Calculated properties

molecule of O2 occupying an interstice in an amorphous oxide of Ga and Zn in the atomic ratio 1:2, Fermi level at the conduction band minimum, against O2 gas
functional: HSE06 (relaxed in HSE06)
remark: a learned potential made the glass; not checked against measurements, and a related check on crystals missed; without dispersion
standard deviation of the formation energy across sites adjacent to voids in charge state 0: 0.32 eV
standard deviation of the formation energy across sites adjacent to voids in charge state -1: 0.39 eV
standard deviation of the formation energy across sites adjacent to voids in charge state -2: 0.37 eV